MgZn2-type Zn2Ti by revTPSS → largest atomic moment 0.87 μB, magnetisation 0.31 T, size of the spin polarisation at Fermi level 26 %, lead of parallel spins over the best other order 52 meV per magnetic atom